Simulation summary

* hexagonal NbS (P-6m2), -2% biaxial strain parallel to (10-10): WC+SOC density of electronic states g(E) within roughly 0.2 eV on either side of the Fermi level 0.604 states/eV per atom, Fermi velocity averaged over the Fermi surface 5.693 10⁵ m/s
* rhombohedral BaCuAl2 (R-3m), in the BaPtAl2 lattice: AM05 density of electronic states g(E) within roughly 0.2 eV on either side of the Fermi level 0.799 states/eV per atom, Fermi velocity averaged over the Fermi surface 3.959 10⁵ m/s
* tetragonal SrZrPd2 (P4/mmm): HSE06 hybrid DFT density of electronic states g(E) within roughly 0.2 eV on either side of the Fermi level 0.555 states/eV per atom
* monoclinic VTaGe4 (C2/m): DFT (PBEsol) density of electronic states g(E) within roughly 0.2 eV on either side of the Fermi level 0.352 states/eV per atom
* LaScNi2 (Amm2): GAM density of electronic states g(E) within roughly 0.2 eV on either side of the Fermi level 0.827 states/eV per atom, Fermi velocity averaged over the Fermi surface 2.954 10⁵ m/s
* L12 TaRh3 (Pm-3m), +2.25% shear strain between [110] and [001]: TM density of electronic states g(E) within roughly 0.2 eV on either side of the Fermi level 0.506 states/eV per atom, Fermi velocity averaged over the Fermi surface 5.336 10⁵ m/s, E(ε) − E(0) 4.881 meV per atom, shear stress component 4.805 GPa
* orthorhombic Sc4As3Te (Cmmm): optB86b-vdW density of electronic states g(E) within roughly 0.2 eV on either side of the Fermi level 0.295 states/eV per atom
* tetragonal Ta3W2Co (P4/mmm): HSE03 density of electronic states g(E) within roughly 0.2 eV on either side of the Fermi level 0.561 states/eV per atom
* tetragonal Cu2ZnAsS4 (I-42m): rev-vdW-DF2 density of electronic states g(E) within roughly 0.2 eV on either side of the Fermi level 0.393 states/eV per atom
* TaNb5Ir2 (I4/mmm): HSE06 hybrid DFT density of electronic states g(E) within roughly 0.2 eV on either side of the Fermi level 0.684 states/eV per atom, single-crystal elastic constant C11 333.0 GPa, single-crystal elastic constant C12 201.9 GPa, single-crystal elastic constant C13 171.1 GPa, single-crystal elastic constant C33 354.3 GPa, single-crystal elastic constant C44 68.13 GPa
* TiCu3Al4 (P4/mmm): r2SCAN meta-GGA density of electronic states g(E) within roughly 0.2 eV on either side of the Fermi level 0.436 states/eV per atom
* orthorhombic TaNb3Sn2 (Amm2): DFT (PBEsol) density of electronic states g(E) within roughly 0.2 eV on either side of the Fermi level 0.481 states/eV per atom, arithmetic mean of the Voigt and Reuss shear moduli 87.22 GPa, modulus of elasticity (Hill average) 223.2 GPa, VRH Poisson's ratio 0.280, speed of sound (longitudinal, polycrystalline) 5.255 km s⁻¹, aggregate shear-wave velocity VS 2.906 km s⁻¹
* In8SnPb (C2/m), -0.8% biaxial strain in the (010) plane: r2SCAN meta-GGA density of electronic states g(E) within roughly 0.2 eV on either side of the Fermi level 0.416 states/eV per atom
* tetragonal TaPd6Zn (P4/mmm): WC density of electronic states g(E) within roughly 0.2 eV on either side of the Fermi level 0.460 states/eV per atom
* trigonal Sn4Si3C (P3m1), +2.25% biaxial strain parallel to (0001): rSCAN density of electronic states g(E) within roughly 0.2 eV on either side of the Fermi level 0.088 states/eV per atom
* TiCu2 (Cmcm): r2SCAN meta-GGA density of electronic states g(E) within roughly 0.2 eV on either side of the Fermi level 0.512 states/eV per atom, energy per atom referenced to the P6/mmm structure -4.85 meV per atom